First-principles data

| compound | space group | system | theory | remark | result |
|---|---|---|---|---|---|
| GeScBiTe4 | I-4m2 | - | r²SCAN | doubtful: the cell and its end members may not have kept one structure | energy of mixing from GeSc2Te4 and GeBi2Te4 in the I-4m2 structure 18.52 meV/atom |
| CoPdNi2 | P3m1 | - | HISS | - | computed band gap 0.00 eV |
| Ba2CuAg3O4 | C2/m | - | GGA-PBEsol | - | energy of mixing from BaAg2O2 and BaCu2O2 in the I41/amd structure -3.115 meV/atom |
| Th2S2SeH2 | R-3m | 2D form, 3-layer-thick film | PET-OMat-S+D3(BJ) (machine-learned potential) | - | cleavage energy 0.36 J/m2 |
| ZrHfTa3Co | I4/mmm | - | HSE | doubtful: it includes the strain energy of another functional's geometry | formation energy 0.17 eV/atom |
| ordered Zr0.5Ti0.5Te2 | P2/m | neutral Zr-on-Ti antisite defect, 24 atoms/cell | r2SCAN+D3(BJ) | - | mean outward shift of the defect site's first shell of neighbours 0.093 Å; largest shift of a host atom 0.096 Å |
| Pb3Sn2HgTe6 | Pm | neutral H interstitial, 24-atom cell, from the pure elements | r²SCAN | doubtful: it includes the strain energy of another functional's geometry | formation energy 1.37 eV |
| Ti3InAl2 | P4/mmm | (110) facet, 6.1 Å thick film | HSE | - | density of states within about 0.2 eV of the Fermi level 0.764 states/eV per atom |
| Na2Li2V4SeS7 | Cm | - | GGA-PBEsol | - | formation energy -1.17 eV/atom |
| Y2GeO5 | C2/c | - | r2SCAN+rVV10 | - | formation energy -3.23 eV/atom |
| YScAlN3 | Cm | - | GGA-PBEsol | - | computed band gap 0.57 eV |
| Pt2Se3Te | P3m1 | neutral Te-on-Pt antisite (site 4 of 4), 36-atom cell | LDA | doubtful: the average over energy may be far from the value at the Fermi level itself, and can even change the other way | density of states within about 0.4 eV of the Fermi level 0.346 states/eV per atom |